Simulation summary

[HSE06+D3(BJ)] PoCl in C2/m, +2.25% biaxial strain in the (001) plane (remark: without LO-TO splitting): top zone-centre optical mode = 264 1/cm
[PET-OMat-S (machine-learned potential)] ZrAg₂CdS₄ in I4̄ (remark: without LO-TO splitting): top zone-centre optical mode = 352 1/cm
[DFT (PBEsol)] TiCuGe in I4/mmm (remark: without LO-TO splitting): top zone-centre optical mode = 295 1/cm
[vdW-DF2] Na2ZnOTe in P4/mmm (remark: without LO-TO splitting): top zone-centre optical mode = 348 1/cm